Calculated properties

The (101) surface plane of GdCo2Si2 in No. 139 (Si-terminated, with Co beneath) was studied in DFT-r2SCAN, where its workfunction equals 4.93 eV.